Formula & Space group & Case & Functional & Remark & Result \\
\hline
Mg$_{5}$SSe$_{4}$ & Immm, No. 71 & phosphorus-on-sulfur substitution, on 1 of 7 sublattice sites & DFT-r2SCAN & - & net spin moment of the cell 1 μB; largest spin moment on one atom 0.445 μB \\
CaRh$_{2}$GaSi(100) slab & P4/nmm, No. 129 & 8.2 Å thick film & HISS & - & calculated band gap 0.00 eV \\
Zr$_{2}$NbIn(110) slab & P4/mmm, No. 123 & 9.9 Å thick film & DFT-HSE06 & doubtful: it includes the strain energy of another functional's geometry & surface energy 1.79 J/m² \\
Sc4Zr5 & I4/mmm & - & mBEEF & doubtful: it includes the strain energy of another functional's geometry & formation energy 0.03 eV per atom \\
CdZnS$_{2}$ & - & (110) surface slab, ~10 Å thick ({21-30} of the parent hexagonal lattice), outermost S replaced by Se & DFT-PBEsol & - & ionization energy 5.72 eV \\
Sr$_{2}$Pt$_{3}$AgAl$_{4}$ & P$\bar{4}$m2, No. 115 & neutral aluminum vacancy (site 2 of 3), 30-atom simulation cell & DFT-r2SCAN & - & density of states within about 0.4 eV of the Fermi level 0.481 states/eV per atom \\
Ir$_{3}$Rh & C2/m, No. 12 & neutral iridium antisite on the rhodium site, 32-atom host supercell, Ir-rich regime & DFT-HSE06 & doubtful: it includes the strain energy of another functional's geometry & formation energy -0.04 eV \\
RhCoNi4Al6 & Pmm2 & neutral Co-on-Al antisite (next to 6 Al, 2 Co, 4 Ni and 2 Rh), 24-atom cell & DFT-HSE06 & - & density of states within about 0.4 eV of the Fermi level 0.234 states/eV per atom; spin polarisation near the Fermi level 7.36 %; largest spin moment on one atom 2.220 μB \\
MnCr2GeSe6 & R3 & neutral Xe interstitial, 30-atom cell & optPBE-vdW & - & density of states within about 0.4 eV of the Fermi level 0.458 states/eV per atom; spin polarisation near the Fermi level 22.32 %; net spin moment of the cell 28.29 μB; largest spin moment on one atom 3.919 μB \\
CoPt$_{2}$Cu & R$\bar{3}$m, No. 166 & - & DFT-PBEsol & - & bulk modulus 239 GPa \\
LaSbO4 & I41/a & (001) surface, 11.6 Å film & DFT-PBEsol & - & surface energy 0.82 J/m² \\
Ta$_{3}$TiV$_{6}$W$_{2}$ & R3m, No. 160 & - & PET-OMAD-S (machine-learned potential) & - & shear modulus (Hill average) 53.57 GPa; Young's modulus (Hill average) 146.8 GPa; highest zone-centre vibration of the computed cell 391.8 cm⁻¹; energy of mixing from Ta2V3W and Ti2V3W in the R-3m structure 1.646 meV/atom; Poisson's ratio (Hill average) 0.370; longitudinal speed of sound in a polycrystal 4.737 km/s \\
Mg$_{3}$ZnTe$_{4}$ & Cm, No. 8 & - & MACE-MPA-0 (machine-learned potential) & - & formation energy -0.80 eV per atom \\
Mg2Hf2Pt3 & R3m & - & DFT-r2SCAN & - & lattice constant a 4.517 Å; lattice constant c 21.98 Å \\
Ag$_{3}$PdAu$_{2}$Sn$_{8}$ & Pm, No. 6 & - & PET-MAD-S 1.6 (machine-learned potential) & - & transverse speed of sound in a polycrystal 1.427 km/s; elastic Debye temperature 167.3 K \\
hexagonal NbB$_{2}$ & - & neutral hydrogen interstitial defect, 24-atom simulation cell & DFT-r2SCAN & - & density of states within about 0.4 eV of the Fermi level 0.313 states/eV per atom \\